Calculated properties

According to r2SCAN+rVV10, atomic H adsorbed on Mo(110), with half a layer of O in threefold hollows (2×1) (0.89 adsorbates per nm²) has a net Bader charge of the adsorbate of -0.43 e, a ΔWF on adsorption of 0.05 eV and an adsorbate spin magnetic moment from Hirshfeld partitioning (absolute value) of 0.00 Bohr magnetons.
At the rev-vdW-DF2 level, Ru(10-15) with adsorbed cyclo-CCCCH(O)CH shows a net Bader charge of the adsorbate of -1.58 e, a ΔΦ upon adsorption (1 adsorbate per 1.35 nm²) of -0.16 eV and an upper end of the adsorbate's harmonic vibrational spectrum of 3059 cm-1.
At the rev-vdW-DF2 level, IrH(PF3)2 adsorbed on IrAl(110) exposing both Al and Ir atoms shows a net Bader charge of the adsorbate of -0.54 e, a ΔΦ upon adsorption (1 adsorbate per 1.02 nm²) of 0.19 eV and an upper end of the adsorbate's harmonic vibrational spectrum of 1601 cm-1.
At the rev-vdW-DF2 level, CH3CCH3 on the Si-terminated C49-TiSi2(021) surface (a < c < b) shows a net Bader charge of the adsorbate of -1.01 e, a ΔΦ upon adsorption (1 adsorbate per 1.36 nm²) of -0.16 eV and an upper end of the adsorbate's harmonic vibrational spectrum of 2983 cm-1.